First-principles data

HfPtAl in P31m, neutral Al vacancy, 27-atom cell
functional: SCAN+rVV10
DOS near E_F (about ±0.4 eV): 0.456 states/eV per atom

SnGe2Si5 in Pmm2, neutral V_Si (next to 2 Ge and 2 Si), 32-atom cell
functional: DFT (r2SCAN)
computed energy separation between the highest filled and lowest empty states: 0.000 eV

MgLaSn in P31m, neutral V_Sn (next to 3 La and 6 Mg), 27-atom cell, from the pure elements
functional: hybrid DFT (HSE06)
remark: doubtful: it includes the strain energy of another functional's geometry
formation energy E_f: 1.96 eV

CaRh2Ge2 in I4/mmm, Na_Ca, 1 in 5
functional: DFT (PBEsol)
substitution energy E_sub: 1.64 eV